Computed values

## wurtzite GaN in P63mc, Mn on Ga's site next to P on N's site, charge 0, spin 2, about C3v symmetry
DD-PBE0 on HSE06 geometries results
total net spin on gallium atoms: 0.10 electrons
total net spin on manganese atoms: 3.84 electrons
total net spin on nitrogen atoms: 0.21 electrons
total net spin on phosphorus atoms: -0.16 electrons